First-principles data

crystal, space group, system, functional, remark, result
RhGe4, "P3_121, trigonal", -, DFT-r2SCAN, -, K_0 109 GPa
WPO4F, "C2/c, monoclinic", -, PET-OMat-S (machine-learned potential), -, K_0 54 GPa
Zn5SeTe4, Cm, +2% uniaxial strain along [001], Stillinger-Weber (force field), -, strain energy 2.563 meV atom⁻¹; stress along the uniaxial loading direction (positive for tension) 1.522 GPa
RuWO5, "C2/c, monoclinic", same cell size and shape as TaWO5, vdW-DF-cx, -, density of states N(E) averaged over approximately E_F ± 0.4 eV 0.547 states/eV per atom
W2MoCrN4, P-62m, -, DFT-r2SCAN, doubtful, density of states N(E) averaged over approximately E_F ± 0.4 eV 0.414 states/eV per atom; DOS spin polarization near E_F 31.52 %; max. atomic spin moment m_s 1.887 μ_B; E − E(P-6m2 ordering) -36.73 meV atom⁻¹
C12H4F4Cl2O2, "P-1, triclinic", -, r2SCAN+D3(BJ), -, K_0 11 GPa
TiGeSe, "P4/nmm, tetragonal", same cell size and shape as HfGeSe, PBEsol+DMFT, -, highest long-lived on-site d-electron moment in the paramagnetic (PM) phase 0.112 μ_B; max. instantaneous d moment 1.576 μ_B; effective mass enhancement 1.171
C20H19NO4, "P-1, triclinic", -, r2SCAN+D3(BJ), doubtful, hole effective mass (harmonic mean over directions) 4.611 mₑ